Ca8Co (space group Fm-3m, no. 225) (-1.5% uniaxial strain along [110]) was studied in GAM, where its energy relative to the unstrained cell equals 0.673 meV/atom and its uniaxial stress, positive in tension equals -0.501 GPa.
Within vdW-DF-cx, BAl3Sb2As2 (space group Cmm2, no. 35) is found to have a volume of 23.8 Å³/atom.